Y4CS2 (Cmmm, no. 65) by optB88-vdW -> volume 22.6 Å³/atom
BiSbSTe2 (Cm, no. 8) by PET-OMAD-S+D3(BJ) (machine-learned potential) -> volume 27.9 Å³/atom
Sb4AlNAs4 (I-4, no. 82), -1% [110] uniaxial strain by DFT-PBEsol -> volume 23.5 Å³/atom
LaPtIn3 (I4mm, no. 107) by optB88-vdW -> volume 25.6 Å³/atom
Nb2PdSi2 (Immm), +1.5% uniaxial strain along [100] by PET-OMat-S (machine-learned potential) -> volume 15.6 Å³/atom
Ti3NbNi2 (P4/mmm, no. 123) by BEEF-vdW -> volume 15.0 Å³/atom
ordered Sc0.5In0.25Al0.25N (P3m1, no. 156), pressurized to 12 GPa by DFT-PBEsol -> volume 12.0 Å³/atom
LuScCu4O8 (I-4) by MACE-MPA-0 (machine-learned potential) -> volume 10.4 Å³/atom
ZrRuAl (Cmcm, no. 63) by AM05 -> volume 16.8 Å³/atom
CmNi2 (Fd-3m, no. 227) by HSEsol -> volume 14.8 Å³/atom
RbKNaSb (P6_3mc, no. 186) by hybrid DFT (HSE06) -> volume 39.8 Å³/atom
Bi3AsS2Se4 (Cm) by DFT (LDA) -> volume 25.0 Å³/atom
InAl3BiAs3 (Pm, no. 6) by hybrid DFT (HSE06) -> volume 26.3 Å³/atom
Nb4W2Mo3 (P-3m1, no. 164) by MACE-MPA-0 (machine-learned potential) -> volume 16.8 Å³/atom
MgCd2Se2Te (Cm) by DFT-PBEsol -> volume 29.4 Å³/atom
GaAlWO6 (P-31c, no. 163) by BEEF-vdW -> volume 10.3 Å³/atom
ordered Ga0.75Al0.25P0.75Sb0.25 (Amm2, no. 38) by DFT-PBEsol -> volume 22.2 Å³/atom
SnGe2O6 (Ima2, no. 46) by DFT-PBEsol -> volume 14.6 Å³/atom
Na2N3Br (P4/mbm, no. 127) by optB88-vdW -> volume 17.0 Å³/atom
Cd3HgZn2Te6 (P3m1, no. 156), pressurized to 1.5 GPa by PET-OMat-S (machine-learned potential) -> volume 32.9 Å³/atom
WFe5 (P-62m, no. 189) by DFT-PBEsol -> volume 10.8 Å³/atom
ZnCdSSe (Cm), +0.5% biaxial strain in the (001) plane by BLYP+D3(BJ) -> volume 24.3 Å³/atom
Sc2ZnAl3 (R-3m), +1.5% biaxial strain in the (0001) plane by AM05 -> volume 17.8 Å³/atom
Mg3Si2 (P4/mbm) by r2SCAN+SOC -> volume 19.0 Å³/atom